r2SCAN gives CaIn₃ (Pm-3m) a volume of 26 Å³ per atom.
r2SCAN+rVV10 gives KZn(CO₃)F (P-6c2) an energy of formation of -2.0 eV per atom.